At the one-shot HSE06 on r²SCAN+rVV10 orbitals and geometries level, an unsupported (010) nanosheet comprising 6 cationic layers of orthorhombic Pca21-ZrO2 (polar c axis, 2×1 lateral cell of 54 Å², no passivation, 1 substitutional Ti on Zr in the central layers) (remark: not checked against measurements) shows an energy of solution of rutile TiO2 with formation of monoclinic ZrO2 of 0.123 eV per Ti.